Computed values

GaInN2 [R-3m], +1.6% biaxial strain parallel to (10-10) by DFT (r2SCAN) -> total energy per atom referenced to zero strain 6.153 meV per atom, mean biaxial stress (tension positive) 5.617 GPa
ZnIrNb2 [P4/mmm] by N12 -> ΔH_f -0.28 eV atom⁻¹
PbMgAsP [I212121] by PET-OMat-S (machine-learned potential) (remark: without LO-TO splitting) -> highest optical phonon frequency at Γ 323 cm-1
PtAgSb [F-43m] by DFT (r2SCAN) (remark: doubtful: two programs disagree under PBEsol) -> electrical resistivity at 300 K 28.0 μΩ·cm
Cu3ScMg2 [P4/mmm] by DFT (LDA) (remark: doubtful: it includes the strain energy of another functional's geometry) -> ΔH_f -0.10 eV atom⁻¹
IrSbP [P21/c] by HSE12 -> theoretical electronic band gap 1.62 eV
GaAuHf [F-43m], +3% biaxial strain parallel to (001) by PET-OMat-S (machine-learned potential) -> volume per atom 21.0 Å³/atom
La4SeO [Cm] by DFT (PBEsol) -> ΔH_f -1.40 eV atom⁻¹
ThNBr [P4/nmm], -1.5% biaxial strain parallel to (001) by M05 -> theoretical electronic band gap 4.80 eV
WTa2HfO10 [P4mm] by CHGNet 0.3.0 (machine-learned potential) (remark: without LO-TO splitting) -> highest optical phonon frequency at Γ 949 cm-1
Pb4Mg3S7 [R-3m] by PET-MAD-S 1.6 (machine-learned potential) (remark: without LO-TO splitting) -> highest optical phonon frequency at Γ 329 cm-1
V3Mg2O8 [P63mc], lattice parameters set to Mg2Mo3O8 values by vdW-DF-cx -> maximum spin magnetic moment on a single atom 0.969 μ_B
ZnNiRhCa2 [Imm2] by PBEsol+DMFT -> largest long-lived d-shell local moment in the paramagnetic state 0.072 μ_B, maximum instantaneous local moment of a d shell 0.947 μ_B, quasiparticle mass renormalisation 1.158
Al3CuMg3Ge2 [P-62m] by revTPSS -> density of electronic states g(E) within roughly 0.2 eV on either side of the Fermi level 0.303 states/eV per atom
Sr2SiO4 [P21/m] by hybrid DFT (HSE06) (remark: doubtful) -> harmonic mean of the directional hole effective masses 3.159 m_0
WV [Fd-3m], -0.75% biaxial strain parallel to (111) by PET-OMat-S (machine-learned potential) -> lowest q = 0 optical phonon frequency ν_opt (minus sign if imaginary) 180.8 cm-1
PtSnZrS6 [P3m1], +0.75% shear, axes [1-100] and [0001] by rVV10 -> total energy per atom referenced to zero strain 0.046 meV per atom, shear stress component 0.087 GPa
Al3BP3Sb [P3m1] by DFT (r2SCAN) -> lowest q = 0 optical phonon frequency ν_opt (minus sign if imaginary) 52.17 cm-1
CoFeCaSi2 [I-4m2] by PBEsol+SOC -> density of electronic states g(E) within roughly 0.4 eV on either side of the Fermi level 0.635 states/eV per atom
ZrIr2In [P4/mmm] by DFT (PBEsol) -> density of electronic states g(E) within roughly 0.2 eV on either side of the Fermi level 0.364 states/eV per atom, VRH shear modulus G 81.32 GPa, Hill Young's modulus E_H 216.4 GPa, C11 285.1 GPa, C12 167.8 GPa, C13 169.6 GPa
Pb2SnCa3Te6 [C2/m] by hybrid DFT (HSE06) -> alloy formation enthalpy from the P4/mmm parent compounds CaSnTe2 and CaPbTe2 0.426 meV per atom
MgCa3O4 [Cmmm], +1.6% strain applied along the [001] axis by r²SCAN+D3(BJ) -> theoretical electronic band gap 4.45 eV
MoTiN2 [I41/amd] by MS1 -> volume per atom 9.8 Å³/atom
Mo2V [I4/mmm] by BEEF-vdW (remark: without LO-TO splitting) -> highest optical phonon frequency at Γ 294 cm-1